DFT results

orthorhombic La4CrWO12 (Amm2)
functional: PET-MAD-S 1.6 (machine-learned potential)
remark: doubtful: the cell and its end members may not have kept one structure
excess enthalpy over a mechanical mixture of I-42m La2CrO6 and I-42m La2WO6: 5.308 meV per atom